Computed values

formula  space group  system  experimental value  method  result
quicklime  -  -0.8% uniaxial strain along [111]  unstrained CaO (NaCl structure, Fm-3m): smallest direct gap = 6.88 eV (2 K, at X)  GW (G0W0@PBE)  calculated smallest direct gap 6.371 eV
AlB2-type tantalum diboride  P6/mmm  at 8 GPa  TaB2 (P6/mmm) at ambient pressure: resistivity = 37.4 μΩ cm (298 K, probably sintered sample)  PBEsol  phonon-induced electrical resistivity parallel to the basal plane at 300 K 8.244 μΩ cm; electron mean free path (EMFP) at 300 K 7.532 nm